Simulation summary

Q: What does MACE-MPA-0 (machine-learned potential) give for Y3Sc3In2N8 (space group P2/m)?
A: The Hill-averaged shear modulus GH is 114.2 GPa, the Young's modulus (Voigt–Reuss–Hill average) is 278.8 GPa, the Hill-averaged Poisson ratio is 0.221, the longitudinal wave speed cL in a polycrystal is 7.339 km/s, the polycrystalline transverse sound velocity is 4.393 km/s and the Debye temperature from elastic wave velocities is 614.9 K.

Q: What does r²SCAN give for a vanadium dopant on a tin site in BaB2SnO6 (space group R-3) (1 of 4 replaced)?
A: The unit-cell edge length a is 5.042 Å, the lattice parameter c is 17.29 Å, the average of the 6 shortest interatomic distances from the doping site is 1.942 Å and the ΔV_atom/V_atom is -1.889 %.

Task: estimate the r²SCAN result for Ga4NAs2Sb (space group I-42m).
Answer: atomic volume 20.4 Å³/atom

Task: estimate the GGA-PBEsol result for a neutral Nb vacancy in Ta3Nb3Pt2 (space group R32) (32-atom cell, from the pure elements).
Answer: ΔEf 2.49 eV

Q: What does r2SCAN+rVV10 give for Cu substituting for Co in Rh2CoSb (space group I4/mmm) (1 in 8)?
A: The average DOS within approximately ±0.4 eV of the Fermi level is 0.381 states/eV per atom, the electron spin polarization in an energy window around EF is -11.07 %, the total spin moment per cell is 15.8 μB and the maximum local spin moment is 1.995 μB.

Task: estimate the r²SCAN result for Pt4Sc2YLa (space group P4/mmm).
Answer: unit-cell edge length a 3.423 Å, lattice parameter c 6.908 Å, density 11.27 g/cc, average nearest-neighbor distance 2.914 Å, average nearest-neighbor distance around Y (CN = 14) 3.248 Å and average nearest-neighbor distance around La (CN = 14) 3.248 Å

Task: estimate the r²SCAN result for an arsenic dopant on a tellurium site in HgRbCsTe (space group F-43m) (1 of 8 replaced).
Answer: ΔE_sub 2.88 eV

Task: estimate the DFT-LDA result for CdRb2F2Cl2 (space group I4/mmm) (remark: doubtful: it includes the strain energy of another functional's geometry).
Answer: formation energy from the elements -2.36 eV atom⁻¹

Q: What does HSEsol give for the Tl3Fr2I5(010) surface (space group C2/m) (d_slab = 5.1 Å)?
A: The computed lowest direct bandgap is 3.946 eV.

Q: What does HSE12s give for an antimony dopant on a nickel site in L12 Ni3Ge (1 of 24 replaced) (remark: doubtful: the average over energy may be far from the value at the Fermi level itself, and can even change the other way)?
A: The average DOS within approximately ±0.4 eV of the Fermi level is 0.383 states/eV per atom.

Q: What does evGW@r2SCAN give for BaPbOsO6 (space group P312)?
A: The computed widest band gap in the vicinity of the Fermi level is 1.652 eV and the computed gap between the highest occupied and lowest unoccupied levels is 1.652 eV.

Q: What does revTPSS give for an ultrathin sheet of ZrICl (space group C2/m) (N = 2 layers)?
A: The electron affinity χ is 3.46 eV.